Calculated properties

Within r2SCAN meta-GGA, intermetallic La₂FeSn₄ (space group No. 38) is found to have a magnetization M of 0.00 Bohr magnetons per atom.